Within RPBE, Ba1 Bi1 Cl1 Mg1 in P4/nmm is found to have a N(E) within ~0.2 eV of E_F of 0.236 states/eV per atom.

Within DFT (PBE), Bi3V3N8 in Pm is found to have a lowest zone-centre optic mode frequency (negative when imaginary) of 45.00 cm⁻¹.

Ge5 N8 Si1 in Pm (under uniaxial strain of -2% in the [001] direction) was studied in DFT (PBE), where its lattice parameter a equals 8.050 Å, its lattice parameter b equals 3.085 Å, its cell length c equals 7.889 Å, its crystallographic density D_x equals 4.884 g/cm3, its nearest-neighbor distance averaged over all atoms equals 1.815 Å and its distance from germanium to the closest atom in its first coordination shell equals 1.831 Å.

Within TASK, Mo3 Te8 W1 in P6̄m2 is found to have a calculated E_g^dir of 1.055 eV.

K3Au3Bi2 in P-6m2 was studied in DFT (r2SCAN), where its average volume per atom equals 30.0 Å^3/atom.

TiWO5 in Pmm2 was studied in SevenNet-0 (machine-learned potential), where its lowest zone-centre optic mode frequency (negative when imaginary) equals 30.15 cm⁻¹.

Within HSE06@PBE, Na2 O3 Zn2 in P2₁/c (-3.6% (100) biaxial strain) is found to have a calculated bandgap energy of 2.92 eV.

Within DFT (PBEsol), Co1 Cr1 Fe2 in I4/mmm (remark: doubtful) is found to have a magnetic moment of 0.35 μB per atom.